DFT results

At the r²SCAN+rVV10//rev-vdW-DF2 level, the reaction Mo(OH)* + H* → Mo* + H2O* on Mo(321) (remark: the same calculation in rev-vdW-DF2 missed its lab check; the saddle is only one stage's, and another may be higher; DFT didn't follow the whole path) shows a transition-state energy relative to the separately adsorbed reactants of 2.09 eV. According to rev-vdW-DF2, IrCl(CO)3* + O* → IrCl(CO)2* + CO2* on Ir(111) (remark: this method missed its lab check; the saddle is only one stage's, and another may be higher; DFT didn't follow the whole path) has a transition-state energy relative to the separately adsorbed reactants of 1.19 eV. At the optB88-vdW//rev-vdW-DF2 level, the reaction Rh(MeCp)(chd)* + H* → Rh(chd)* + MeCpH* on Rh(111) (MeCpH: 1-methylcyclopentadiene, chd: 1,3-cyclohexadiene) (remark: the same calculation in rev-vdW-DF2 missed its lab check; the saddle is only one stage's, and another may be higher; DFT didn't follow the whole path; the saddle is mainly another motion than the bond's breaking) shows a transition-state energy relative to the separately adsorbed reactants of 0.83 eV. At the optB88-vdW//rev-vdW-DF2 level, the reaction H2* + Cl* → HCl* + H* on Ru(0001) precovered with 6.9 Cl per nm² (1.02 nm² cell) (remark: the same calculation in rev-vdW-DF2 missed its lab check on clean surfaces' barriers) shows a transition-state energy relative to the separately adsorbed reactants of 1.07 eV.